Computed values

Within r²SCAN, monoclinic Fe3Mn2Ni (C2/m) (at 9 gigapascals) (remark: doubtful) is found to have a magnetic moment of 0.57 μB per atom.